According to DFT (r2SCAN), AsBaNi2P (I4mm) has an occupation n_5p per Ba atom of 6.0, a mean energy of the filled barium 5p states measured from the Fermi level of -13.85 eV, an occupation n_3d per Ni atom of 8.9, a mean energy of the filled nickel 3d states measured from the Fermi level of -2.35 eV, an occupation n_4s per As atom of 1.7 and a mean energy of the filled arsenic 4s states measured from the Fermi level of -11.58 eV.
At the r2SCAN+rVV10 level, Hg2PuCl8 (P-1) shows an in-plane electron effective mass of 21 m0, a density-of-states mass of conduction electrons of 9.9 m0, an effective conduction band density of states (300 K) of 7.9e+20 cm⁻³, a spacing of the two lowest conduction bands in the spin channel of the CBM of 0.17 eV, an energy of the opposite-spin conduction band minimum above the CBM of 1.10 eV and a hole mass of 3.4 m0.
At the r2SCAN+rVV10 level, Tl4Er3ScS8 (R-3m) (remark: 4f levels left out) shows a computed energy gap of 1.36 eV.
At the r2SCAN+rVV10 shifted to the HSE06 gap level, PbRb2Sb2Sn (P3m1) shows a long-wavelength index of refraction of 3.37, an electronic part of the relative permittivity (εel) of 11.4, a n(589 nm) of 3.84, a long-wavelength birefringence of 0.491, a birefringence at a wavelength of 589 nm of 1.369 and a photon energy at which the direct absorption coefficient reaches 1 μm⁻¹ of 0.67 eV.
According to DFT (r2SCAN), Cu4Rb2S9Y4 (C2/m) has an electron effective mass of 0.74 m0.
At the DFT (r2SCAN) level, Sc6InAs2Se3 (C2/m) shows a V/N of 21.3 Å³/atom.
According to r2SCAN+U, Ag3NiO8P2 (C2/m) has a ρλ product along the least favorable axis of 84.7 ×10⁻¹⁶ Ω m² and a current spin polarisation P of 92 %.
At the hybrid DFT (HSE06) level, NiMnFeTe3 (P21/m) shows a computed energy gap of 0.00 eV.